Relaxed structures from a DFT study of SiH2Cl2 adsorbed on bare zinc-blende ZnS(110)

They can include metastable forms and reference structures, such as a clean host or a free molecule. Learned potentials proposed many of the starting structures, and made any amorphous part.

A slab (Cl2H2S30SiZn30), relaxed in r2SCAN+rVV10 with the first 24 atoms held:
65
Lattice="11.3905 0 0 0 10.7391 0 0 0 29" pbc="T T F"
S 1.899 3.935 5
S 5.695 3.935 5.001
S 9.492 3.935 5
S 1.899 9.304 5
S 5.695 9.304 5.001
S 9.492 9.304 5
Zn 0 5.002 5.55
Zn 3.797 5.002 5.551
Zn 7.594 5.002 5.551
Zn 0 10.371 5.551
Zn 3.797 10.371 5.551
Zn 7.594 10.371 5.551
S 0 1.351 7.039
S 3.797 1.351 7.039
S 7.594 1.351 7.039
Zn 1.899 2.704 6.959
Zn 5.695 2.704 6.959
Zn 9.492 2.704 6.959
S 0 6.721 7.039
S 3.797 6.72 7.039
S 7.594 6.72 7.039
Zn 1.899 8.074 6.959
Zn 5.695 8.073 6.959
Zn 9.492 8.074 6.959
Zn 3.799 0.017 8.947
Zn 7.583 0.001 8.923
S 1.905 4.001 8.93
S 5.677 4.006 8.925
S 9.493 3.998 8.932
Zn 7.583 5.34 8.919
Zn 0.006 5.352 8.927
Zn 3.788 5.381 8.939
S 1.906 9.382 8.922
S 5.693 9.378 8.938
S 9.498 9.393 8.918
Zn 0.025 0.016 8.968
Zn 9.488 7.939 10.73
S 7.594 1.406 10.784
S 0.017 6.693 10.838
S 3.771 6.739 10.825
S 7.56 6.705 10.796
S 0.021 1.332 10.863
S 3.81 1.355 10.85
Zn 1.895 2.709 10.908
Zn 9.548 2.713 10.925
Zn 5.687 2.757 10.923
Zn 1.868 8.126 10.905
Zn 5.672 8.07 10.902
Zn 7.399 10.474 12.245
Zn 0.018 4.963 12.341
Zn 3.808 5.027 12.323
Zn 3.752 10.372 12.342
Zn 7.64 5.087 12.412
S 9.455 9.451 12.565
Zn 0.211 0.097 12.827
S 1.93 3.93 12.872
S 9.503 3.923 12.87
S 5.719 3.984 12.872
S 1.881 9.284 12.871
S 5.658 9.29 12.889
Cl 8.093 6.929 14.54
Si 9.318 8.614 14.538
Cl 11.007 0.912 14.756
H 10.662 8.173 14.944
H 8.659 9.575 15.432
